Simulation summary

We ran PET-MAD-S 1.6 (machine-learned potential) on ordered TlBr0.8I0.2 (I4/mmm) (remark: without LO-TO splitting) and found that its top zone-centre optical mode is 103 1/cm. We ran PET-OMAD-S+D3(BJ) (machine-learned potential) on HfZr2S3Se3 (R3) (remark: without LO-TO splitting) and found that its top zone-centre optical mode is 317 1/cm.